Computed values

r2SCAN+rVV10 run on amorphous HfO2 surface with an OH density of 6.7 nm⁻², reaction [C2H5O]* + Hf(MeCp)2Me(OMe) → Me* + [C2H5O]Hf(MeCp)2(OMe) (Hf(MeCp)2Me(OMe) = methoxo(methyl)bis(methylcyclopentadienyl)hafnium) at a full inhibitor layer of ethanol (bound by EtOH + OH* → C2H5O* + H2O; 5.9 per nm²), less one molecule per cell,, lateral cell area: 1.19 nm² (remark: not checked against measurements; one patch of a glass that a learned potential made) finished: reaction energy (from the separated reactants to the adsorbed products) = -0.67 eV, reaction energy (from the separated reactants to the separated products) = 0.35 eV